Calculated properties

* La2Rh5Sb2 in P4/mmm: r2SCAN average Bader volume of La 20.5 Å^3, average Bader volume of Rh 19.8 Å^3, average Bader volume of Sb 21.4 Å^3